DFT results

HfTe in P4/nmm, +3.6% biaxial strain in the (001) plane, other dimensions held
functional: rSCAN
electronic DOS in a window of about ±0.2 eV centered on the Fermi energy: 0.602 states/eV per atom